DFT results

When the gas-phase reaction Ru(EtCp)Me(CO)2 + NH3 → Ru(EtCp)(NH2)(CO)2 + CH4 is calculated with PBE0-D3(BJ) (remark: not checked against measurements), the 298 K reaction enthalpy is 12.8 kJ/mol and the reaction entropy change at 298 K, 1 bar is -3 J/(mol K). We ran r²SCAN on an In atom (neighbours O at 2.08, 2.11, 2.12, 2.14 and 2.18 Å; nearest metal Zn at 3.01 Å; 4.72 Å from the defect) at an O vacancy (charge +1; the missing O was bonded to 4 Zn; nearest metals Zn at 1.9 Å, Zn at 1.9 Å, Zn at 2.7 Å, Zn at 2.7 Å and Zn at 3.4 Å) in amorphous mixed oxide of indium, gallium and zinc in the atomic proportions 1:1:4 (remark: a learned potential made the glass; it may ionize in a larger cell; this form is never the stable one in HSE06) and found that its s-projected atomic spin population (PAW sphere) is 0.002 electrons, its np↑ − np↓ within the atomic PAW sphere is 0.000 electrons and its d-projected spin population within the atomic PAW sphere is 0.001 electrons.